amorphous SiO₂ with 4.1 OH per 100 Å² of surface, reaction O-H* + RuO4 → O-RuO3(OH)* at a full inhibitor layer of butanoic acid (bound by nPrCOOH + OH* → C4H7O2* + H2O; 3.4 per nm²), A = 1.45 nm², P = 10 Pa; transition-state theory on optB88-vdW//r²SCAN+rVV10 (remark: not checked against measurements; an unconfirmed saddle; one patch of a glass that a learned potential made; the product can fall back, so it assumes a further step that takes 1 s; the slab has a lower form; with estimated vibrations); base-10 logarithm of the per-site net rate in s⁻¹ at 150 °C, assuming no competing reactions -27.5; base-10 logarithm of the per-site net rate in s⁻¹ at 250 °C, assuming no competing reactions -24.6; base-10 logarithm of the per-site net rate in s⁻¹ at 350 °C, assuming no competing reactions -22.6